DFT results

| formula | symmetry | case | functional | remark | result |
|---|---|---|---|---|---|
| clean (2 × 1) Si(001) surface | - | band of the antisymmetric Ge-H stretch of GeH3 bonded to Ge (2 modes per cell) at the reacting site after the step GeH4(g) → GeH3* + H* (at neighbouring atoms of two dimers in one row (bare Ge and bare Ge)), 2.4 nm² surface cell | rev-vdW-DF2 | the product may have lower forms | harmonic freq. (intensity-weighted avg.) 2078 cm-1 |
| clean ruthenium (0001) surface | - | RuO4 adsorbed on a full inhibitor layer of (dimethylamino)trimethylsilane (bound by SiMe3(NMe2) → SiC5H14N* + ½ H2; 1.9 per nm²), less one molecule per cell,, surface cell area 1.57 nm² | transition-state theory on rev-vdW-DF2//r2SCAN+rVV10 | not checked against measurements; with estimated vibrations | Arrhenius activation energy for molecular desorption (250 °C) 3.69 eV; log10(k_des/s⁻¹) for molecular desorption at 150 °C -26.2; log10(k_des/s⁻¹) for molecular desorption at 250 °C -17.8; log10(k_des/s⁻¹) for molecular desorption at 350 °C -12.1 |
| MoSSe/WSe₂ heterobilayer with AbA CbC stacking (top layer Se-Mo-S from the bottom up) | - | atomic planes listed from the bottom, A/B/C for anions, layers strained to share one in-plane unit cell | r2SCAN+rVV10 | not checked against measurements | zone-center VBM energy with the top-side vacuum level set to zero -6.030 eV; VBM weight on layer 1 from the bottom 26 %; VBM weight on layer 2 from the bottom 74 %; K-valley conduction band edge E_c relative to the vacuum level on the upper side -4.731 eV; contribution of layer 1 from the bottom to the conduction band minimum 0.00 %; contribution of layer 2 from the bottom to the conduction band minimum 100 % |
| bare (001) face of TiSi₂ in the C54 structure (Strukturbericht notation) | - | reaction Hf(NMe2)4 → Hf(NMe2)3* + NMe2* (Hf(NMe2)4 = tetrakis(dimethylamido)hafnium) at a full inhibitor layer of butanethiol (bound by BuSH → C4H9S* + H*; 5.1 per nm²), A = 1.57 nm², P = 10 Pa | transition-state theory on r2SCAN+rVV10 | not checked against measurements; a surface atom is drawn up, over an unknown barrier; from a constrained structure, not a true saddle; includes a rearrangement of the surface; other bonds change too; the inhibitors move aside, over an unknown barrier; the slab has a lower form; with estimated vibrations | log10 of the attempt frequency for reaction from the adsorbed state in s⁻¹ at 250 °C 8.1; log10 k_fwd (k_fwd in s⁻¹, adsorbed reactant) at 250 °C -27.4 |
| reaction AsO₂(OH)(g) + e⁻ → AsO(OH)⁺(g) + O⁻(g) + e⁻ | - | - | ωB97M-V//ωB97X-D3(BJ) | not checked against measurements; unsure, as CCSD(T) disagrees | 0 K thermochemical threshold energy 11.72 eV |
| monolayer of GeS isostructural with SnS | - | relaxed from a polar initial structure | DFT-LDA | not checked against measurements | lattice parameter in the armchair direction 3.965 Å; lattice constant along the zigzag direction 3.715 Å; height difference h between the uppermost and lowermost atomic planes 2.41 Å; polar shift of the metal sublattice along the armchair direction 0.320 Å; in-plane polarization P_2D 357 pC/m; cation effective charge over the full polar displacement 5.1 e |
| amorphous Si₃N₄ with surface densities of 4.3 NH₂ and 4.3 NH per nm² | - | reaction [CO2]H* + RuO4 → [CO2]ORuO2(OH)* at a full inhibitor layer of HCOOH (bound by HCOOH + NH2* → CHO2* + NH3; 4.3 per nm²), less one molecule per cell,, surface cell area 1.16 nm² | r2SCAN+rVV10 | one patch of a glass that a learned potential made; the slab has a lower form | transition-state H–O distance (reacting atoms) 1.24 Å; transition-state C–O distance (reacting atoms) 2.18 Å; transition-state C–H distance (reacting atoms) 1.32 Å |
| trigonal Al3 Ni2 | No. 164 | nickel monovacancy (V_Ni) | r²SCAN | not checked against measurements | activation volume of migration in the basal plane 3.3 Å^3; in-plane attempt frequency ν* (Vineyard), basal plane 19 THz; unstable-mode frequency (magnitude) at the saddle point for a jump in the ab plane 3.8 THz |
| adsorbate-free Al(111) | - | O atom (bonded to C, and to Al of the surface; accepting an H bond from O) of intact adsorbed acetylacetone (enol), adsorption density 0.91 nm⁻² | r2SCAN ΔSCF on r2SCAN+rVV10 geometries | its lab check passed, but had no case like this | BE(O 1s) relative to the Fermi edge with single-line experimental calibration 531.42 eV |
| gas-phase reaction PHMe2 → PMe2 + H | - | - | ωB97M-V//PBE0-D3(BJ) in PySCF | - | bond dissociation energy at 298 K (as an enthalpy) 336.6 kJ/mol |
| gaseous FeH(CO)3 | - | name: tricarbonylhydridoiron | ωB97M-V//ωB97X-D3(BJ) | not checked against measurements; the double hybrid and the other functionals disagree; a ground state's spin is unsure | adiabatic electron affinity (AEA) 1.53 eV |
| near-interface Si dangling bond backed by three N, Si₃N₄ on the polar faces of GaN | - | 1.0 Å into the amorphous Si3N4 from interface 2, the N face, (000-1), of GaN against Si3N4, total charge 0, reaction: Si-H + NH3 → Si-NH2 + H2 | HSE06 + transition-state theory with a kT/h prefactor | one path at one site in one model; not checked against measurements | log10(k_f/s⁻¹) with zero-point energy correction at 125 °C -11.6; log10(k_f/s⁻¹) with zero-point energy correction at 400 °C -1.4; log10 k_−1 (k_−1 in s⁻¹, reverse step, ZPE-corrected) at 125 °C -2.4; log10 k_−1 (k_−1 in s⁻¹, reverse step, ZPE-corrected) at 400 °C 4.1 |
| reaction Al(EtCp)I2* → Al(EtCp)I* + I* on Al/Co-terminated CoAl(110) | - | - | RPBE//rev-vdW-DF2 | this method puts whole depositions too far uphill; a bond is so stretched that an adsorbate may be little more than its pieces | reaction energy with each species adsorbed separately -0.28 eV |
| gas-phase dissociative ionization e⁻ + SnMe3(NEt2) → SnMe2(NEt2) + CH3⁺ + 2 e⁻ | - | - | B2GP-PLYP-D3(BJ)//ωB97X-D3(BJ) | not checked against measurements | 0 K thermochemical threshold energy 12.53 eV |
| first transition state in the aqueous cleavage of the Si-Si bond of Si(SiH3)(OH)2-SiH3 (a cluster model of silicon) by H2F3⁻ | - | 3 further explicit waters, etchant at 1 mol/L, associative path; at this point: Si-F forms and 3 H transfers | B3LYP-D4/C-PCM | - | Si-Si bond distance (bond to the leaving group) 2.342 Å; magnitude of the imaginary frequency ν‡ 97 cm-1; silicon–fluorine separation along the forming bond 2.116 Å; angle between the forming bond and the leaving-group bond 78 deg |
| gas-phase ligand exchange Si(CH3)3(N(CH3)2) + Si2H6 → SiH(CH3)3 + CH3N(CH3)SiH2SiH3 | - | - | CCSD(T)//ωB97X-D3(BJ) | not checked against measurements | ΔH_r(T = 298 K) 17.0 kJ/mol |
| gaseous IrO2H | - | name: hydridodioxoiridium | binary-encounter-Bethe (BEB) theory on Hartree-Fock orbitals with an ωB97M-V threshold | not checked against measurements; Hartree-Fock's electronic state may differ from DFT's | maximum total ionisation cross section by electron impact 7.24 Å²; electron energy at the ionization cross section maximum 94 eV |
| orthorhombic Ca1 Pd1 Sn1 | No. 62 | short axis b, intermediate axis a, long axis c | r²SCAN | - | a-axis length 7.362 Å; unit-cell parameter b 4.637 Å; c 7.967 Å |
| MgO | Fm-3m | N on O's site next to a vacancy of Mg, in its lowest form at each charge | DD-r2SCAN | the supercell may bias an open shell's anisotropy; not checked against measurements | minimum dE_f/dε over defect orientations for biaxial tensile strain in the (001) plane, q = +1, E_F at the VBM -152 meV/%; upper bound over defect orientations of the formation energy change per unit tensile biaxial strain in the (001) plane, charge +1, Fermi level at VBM -55 meV/%; lowest slope of formation energy vs. tensile strain among defect orientations, uniaxial stress along [110], charge +1, Fermi level at the valence band maximum -71 meV/%; max ∂E_form/∂ε for [110] uniaxial stress, tension positive, maximum taken over orientations, charge state q = +1, ε_F = VBM 10 meV/% |
| a 4-layer stack of WS2 in AbA BcB CbC AcA stacking | - | sites lettered from the bottom, anions in capitals | rev-vdW-DF2 | not checked against measurements | interplanar spacing across the van der Waals gap between layers 1 and 2 from the bottom 3.051 Å; interplanar spacing across the van der Waals gap between layers 2 and 3 from the bottom 3.055 Å; interplanar spacing across the van der Waals gap between layers 3 and 4 from the bottom 3.051 Å |
| fragmentation of an isolated Sb(OH)₃ molecule into Sb(OH)₂⁻ and OH upon electron attachment | - | - | B2GP-PLYP-D3(BJ)//ωB97X-D3(BJ) | not checked against measurements | 0 K thermochemical threshold energy 2.82 eV |
| hexagonal Zr | No. 194 | 1/3[1̄21̄0](101̄0) slip, 2% biaxial tensile strain in the plane | LDA on r2SCAN geometries | not checked against measurements | unstable stacking fault energy γ_usf with relaxation only normal to the slip plane 267 mJ/m² |
| Pca2₁ ZrO₂ with 3.12% Ti on the cation sites | - | 0 GPa, Zr₃₁TiO₆₄ quasirandom supercell, single configuration | GGA-PBEsol | not checked against measurements | a-axis lattice parameter 5.253 Å; b-axis lattice parameter 5.041 Å; lattice parameter c 5.063 Å |
| adsorbate-free W(110) | - | surface W atom (bonded to 10 W, and to C and Co of the adsorbate; level with the adsorbate-free surface's top heavy atom) beside the adsorbed product of the step CoCp(CO)2 → Co(C5H5)(CO)* + CO*, adsorption density 0.88 nm⁻² | r2SCAN on r2SCAN+rVV10 geometries | the product may have lower forms | ground-state Bader charge of W 0.25 e; q_Bader(W) with the core hole (hole charge included) -0.35 e |